Crystal & Space group & Theory & Energy above the convex hull [meV atom⁻¹] & ρ [g/cm3] \\
\hline
Rb3Ag2CuCl8 & C2/m & r2SCAN+U+rVV10 & 73 & 3.52 \\